First-principles data

Q: What does LDA give for an isolated sheet of PVS4 in C2/m (2-layer)?
A: The density of states within about 0.2 eV of the Fermi level is 0.456 states/eV per atom and the largest spin moment on one atom is 0.004 μB.

Task: estimate the PBEsol result for V_Al^× in Zr3IrRhNiAl3 in P3 (27-atom host supercell).
Answer: density of states within about 0.4 eV of the Fermi level 0.584 states/eV per atom

Task: estimate the r²SCAN result for O_i^× in BaYCu2Ge2 in P-3m1 (24-atom supercell, referenced to the pure elements) (remark: doubtful).
Answer: formation energy -3.63 eV

Q: What does PBEsol give for the (0001) Ti6Al2O surface in P-3m1 (9.3 Å thick film)?
A: The work function is 4.50 eV.